r2SCAN + SOC gives electrons in YSbS3 (space group P21/m) (remark: The undoped crystal's own electrons and holes change the coefficient by 10 μV/K or more up to 10¹⁸ per cm³ at 900 K, and the second set's often at heavier doping and lower temperature too. Those values hang on the gap, and on giving electrons and holes the same relaxation time. r2SCAN usually makes a gap too narrow. HSE06 gives these bands a gap of 1.36 eV) a thermopower at room temperature for a doping level of 1e+18 cm⁻³ of -584 μV K⁻¹, a thermopower at room temperature for a doping level of 1e+19 cm⁻³ of -386 μV K⁻¹, a thermopower at room temperature for a doping level of 1e+20 cm⁻³ of -192 μV K⁻¹ and a thermopower at room temperature for a doping level of 1e+21 cm⁻³ of -31 μV K⁻¹.
r2SCAN + SOC predicts that electrons in the conduction band of LaInTeO6 (space group P-31c) has a thermopower at room temperature for a doping level of 1e+18 cm⁻³ of -403 μV K⁻¹, a thermopower at room temperature for a doping level of 1e+19 cm⁻³ of -212 μV K⁻¹ and a thermopower at room temperature for a doping level of 1e+20 cm⁻³ of -70 μV K⁻¹.
r2SCAN + SOC gives electrons in the conduction band of BaZnSn2F8 (space group P-1) a thermopower at room temperature for a doping level of 1e+18 cm⁻³ of -574 μV K⁻¹, a thermopower at room temperature for a doping level of 1e+19 cm⁻³ of -379 μV K⁻¹, a thermopower at room temperature for a doping level of 1e+20 cm⁻³ of -198 μV K⁻¹ and a thermopower at room temperature for a doping level of 1e+21 cm⁻³ of -81 μV K⁻¹.
r2SCAN + SOC gives valence-band holes in Hg2Cd2ZnSe5 (space group I-4m2) (remark: The undoped crystal's own electrons and holes change the coefficient by 10 μV/K or more up to 10¹⁹ per cm³ at 600 K and up to 10²⁰ at 900 K, and the second set's often at heavier doping and lower temperature too. Those values, of which some even have their sign reversed, hang on the gap, and on giving electrons and holes the same relaxation time. r2SCAN usually makes a gap too narrow. HSE06 gives these bands a gap of 0.68 eV) a thermopower at room temperature for a doping level of 1e+18 cm⁻³ of 461 μV K⁻¹, a thermopower at room temperature for a doping level of 1e+19 cm⁻³ of 282 μV K⁻¹, a thermopower at room temperature for a doping level of 1e+20 cm⁻³ of 134 μV K⁻¹ and a thermopower at room temperature for a doping level of 1e+21 cm⁻³ of 42 μV K⁻¹.
HSE06 + SOC gives valence-band holes in SrLa2Ta2N6 (space group I4/mmm) a thermopower at room temperature for a doping level of 1e+18 cm⁻³ of 520 μV K⁻¹, a thermopower at room temperature for a doping level of 1e+19 cm⁻³ of 322 μV K⁻¹, a thermopower at room temperature for a doping level of 1e+20 cm⁻³ of 131 μV K⁻¹ and a thermopower at room temperature for a doping level of 1e+21 cm⁻³ of 35 μV K⁻¹.
HSE06 + SOC gives holes in ZnSiP (space group C2/m) a thermopower at room temperature for a doping level of 1e+18 cm⁻³ of 386 μV K⁻¹, a thermopower at room temperature for a doping level of 1e+19 cm⁻³ of 197 μV K⁻¹ and a thermopower at room temperature for a doping level of 1e+20 cm⁻³ of 62 μV K⁻¹.
r2SCAN + SOC gives electrons in the conduction band of BaV2O6 (space group C2/m) (remark: The electrons are so heavy that they may hop rather than move in bands, which the calculation assumes) a thermopower at room temperature for a doping level of 1e+18 cm⁻³ of -879 μV K⁻¹, a thermopower at room temperature for a doping level of 1e+19 cm⁻³ of -680 μV K⁻¹, a thermopower at room temperature for a doping level of 1e+20 cm⁻³ of -482 μV K⁻¹ and a thermopower at room temperature for a doping level of 1e+21 cm⁻³ of -283 μV K⁻¹.
r2SCAN + SOC gives electrons in Ba2AuInO4 (space group P4/mmm) a thermopower at room temperature for a doping level of 1e+18 cm⁻³ of -566 μV K⁻¹, a thermopower at room temperature for a doping level of 1e+19 cm⁻³ of -369 μV K⁻¹, a thermopower at room temperature for a doping level of 1e+20 cm⁻³ of -184 μV K⁻¹ and a thermopower at room temperature for a doping level of 1e+21 cm⁻³ of -53 μV K⁻¹.